{"compound": "cristobalite-type boron arsenate(100)", "method": "r2SCAN", "ionization energy [eV]": 9.04}
{"compound": "NaGd4S5", "space_group": "Immm", "method": "r2SCAN", "remark": "without scattering by electrons or spins; metallic, and in good metals electrons carry most of the heat; the lattice part leaves out scattering by electrons, so may be too high", "r2SCAN phonon thermal conductivity in the a direction at 300 K from Boltzmann transport theory [W m-1 K-1]": 17.67, "b-axis κl at T = 300 K obtained by solving the BTE with the r²SCAN functional [W m-1 K-1]": 21.44, "lattice contribution to the c-axis thermal conductivity at 300 K from Boltzmann transport theory at the r2SCAN level [W m-1 K-1]": 8.73, "isotope-pure κph at T = 300 K, averaged over directions (BTE, r2SCAN) [W m-1 K-1]": 16.62, "phonon thermal conductivity κph in the direction where it is highest, from the Boltzmann equation with r2SCAN at 300 K [W m-1 K-1]": 21.44}
{"compound": "actinium oxyfluoride (AcOF)", "space_group": "F-43m", "method": "r2SCAN", "formation enthalpy [eV/atom]": -4.09}
{"compound": "ordered Mg0.25Zn0.75Se", "space_group": "I-42m", "method": "r2SCANh", "static εr": 8.4}
{"compound": "beta-platinum dioxide", "system": "bands: hse06, direction: fastest, kelvin: 300, field: 20, length: 50, deformation: 0.5", "method": "ensemble Monte Carlo (on r2SCAN's valleys corrected by HSE06, with an input set by hand)", "remark": "with an input chosen by hand, still rising where the simulation ends", "electron peak velocity v_peak [10⁷ cm/s]": 0.69}
{"compound": "barium tetratitanate (BaTi4O9)", "space_group": "Pmmn", "system": "(012) face", "method": "r2SCAN", "specific surface energy [J/m^2]": 0.82}
{"compound": "zinc thioaluminate (ZnAl2S4)", "space_group": "P-3m1", "method": "HSE06+D3", "calculated band gap [eV]": 1.45, "observed": "ZnAl2S4 (spinel, Fd-3m): band gap = 3.42 eV"}
{"compound": "La2PtGa", "space_group": "Amm2", "method": "r2SCAN", "formation enthalpy [eV/atom]": -0.92}
{"compound": "CuAl2AsSe2", "space_group": "I-4m2", "method": "HSE06", "calculated lowest direct bandgap [eV]": 1.83, "calculated Eg^SOC [eV]": 1.77, "mass density [g cm⁻³]": 4.36, "energy above the convex hull of competing phases [meV atom⁻¹]": 15}
{"compound": "Ga2SnTe", "space_group": "I-42d", "method": "r2SCAN+rVV10", "mass density [g cm⁻³]": 5.43, "energy above the convex hull of competing phases [meV atom⁻¹]": 41, "cohesive energy (E_coh) [eV/atom]": 3.18}
{"compound": "Er2CuSe", "space_group": "Cmcm", "method": "r2SCAN", "G-modulus [GPa]": 40, "Young's modulus E [GPa]": 104}
{"compound": "SrSi6N8", "space_group": "Imm2", "method": "r2SCAN", "formation enthalpy [eV/atom]": -1.29}